Computed values

According to DFT-r2SCAN, a neutral arsenic vacancy (VAs) in Cu3K2RbAs2 (R-3m) (simulation box of 32 atoms) has a cell spin magnetic moment of 0.933 μB and a largest on-site spin moment of 0.035 μB. At the DFT-PBEsol level, BiHf4AsP2 (P-6m2) shows a lowest zone-center optical phonon frequency (negative if imaginary) of 76.09 cm-1. At the PET-MAD-S 1.6 (machine-learned potential) level, a neutral K vacancy in K2TiRuO6 (Fm-3m) (40-atom cell, from the pure elements) shows a ΔEf of 4.08 eV. At the DFT-HSE06 level, Ga2Fe3 (R-3m) shows a density of states within about 0.2 eV of the Fermi energy of 0.267 states/eV per atom, a DOS spin polarization near EF of -30.45 % and a largest on-site spin moment of 2.900 μB. According to DFT-HSE06, Br substituting for S in Cd4HgSTe4 (R3m) (1 in 4) has a computed maximum gap around the Fermi energy of 0.426 eV and a computed energy separation between the highest filled and lowest empty states of 0.000 eV. According to r²SCAN-L, Ir3Rh (P63/mmc) has a density of states within about 0.4 eV of the Fermi energy of 1.249 states/eV per atom. According to r²SCAN+SOC, the Sn2Au (001) surface (C2/c) (8.6 Å thick film) has a density of states within about 0.2 eV of the Fermi energy of 0.501 states/eV per atom. According to PBEsol+D3, SrCuP (P-6m2) has a density of states within about 0.4 eV of the Fermi energy of 0.246 states/eV per atom. According to DFT-HSE06, Sr3TaTi2O9 (P-3m1) has a density of states within about 0.4 eV of the Fermi energy of 0.179 states/eV per atom. At the DFT-PBEsol level, Al2Au3NiZr2 (P3m1) shows a bulk modulus of 155 GPa. According to r²SCANh, neutral antisite antimony on the arsenic sublattice (SbAs) (site 3 of 4) in Al3As2Sb (Pm) (simulation box of 48 atoms) has a computed maximum gap around the Fermi energy of 1.695 eV and a computed energy separation between the highest filled and lowest empty states of 1.695 eV. At the DFT-PBEsol level, ZnCdMg2Te4 (R3m) shows an elastic constant C13 of 27.20 GPa, an elastic constant C33 of 69.48 GPa, an elastic constant C44 of 11.62 GPa, an isotropic Poisson ratio (VRH) of 0.343, a polycrystalline P-wave velocity of 3.515 km/s and an aggregate shear-wave velocity VS of 1.719 km/s. According to DFT-HSE06, a cadmium atom occupying a palladium lattice site (CdPd) in AgPd2Y4 (R-3m) (sublattice concentration 1/8) has a substitutional energy of 1.38 eV. According to DFT (LDA), the MoV6 (100) surface (C2/m) (13.3 Å thick film) has a density of states within about 0.2 eV of the Fermi energy of 1.475 states/eV per atom. At the DFT-r2SCAN level, LaBa4O5 (I4) shows a mean atomic volume of 20.3 A^3/atom. According to DFT (LDA), the (100) surface of Ag2CuSnSe4 (I-42m) (8.5 Å film) has a computed bandgap of 0.00 eV. At the PET-OMAD-S (machine-learned potential) level, HfZrSe4 (Pc) shows a ZrSe2–HfSe2 mixing energy (Pca21 endmembers as reference) of 0.342 meV/atom. At the DFT-HSE06 level, the (010) surface of Cs4IrO4 (C2/m) (13.3 Å film) shows a net magnetization of 0.33 μ_B/atom. At the DFT-r2SCAN level, RbLiRhF6 (P312) shows a mean atomic volume of 16.2 A^3/atom. At the r²SCAN+SOC level, the Y2SiSe (001) surface (I41/amd) (8.6 Å thick film) shows a density of states within about 0.2 eV of the Fermi energy of 0.111 states/eV per atom. According to DFT-PBEsol, InNi2Cu (Cmcm) has a computed bandgap of 0.00 eV. At the DFT-PBEsol level, Nb2RhAl3 (P63/mmc) (remark: without LO-TO splitting) shows a top zone-centre optical mode of 514 cm-1. At the r²SCAN+rVV10 level, a titanium atom occupying an iron lattice site (TiFe) (15-fold site) in xifengite (Fe5Si3) (sublattice concentration 1/20) shows a density of states within about 0.4 eV of the Fermi energy of 0.556 states/eV per atom, a DOS spin polarization near EF of -38.74 %, a cell spin magnetic moment of 36.07 μB and a largest on-site spin moment of 2.882 μB. According to TASK, the SnKH (100) surface (Ama2) (14.0 Å thick film) has a computed bandgap of 0.32 eV.